Calculated properties

According to r2SCAN meta-GGA, the 197Au Mössbauer spectrum of ScZrPdAu in F-43m has an Au quadrupole splitting of 0.00 mm/s.